Simulation summary

Formula  Space group  Method  Lowest optical phonon at the zone centre (negative if imaginary) [cm⁻¹]
In4Al3P4Bi3  R3m  MACE-MPA-0 (machine-learned potential)  19.90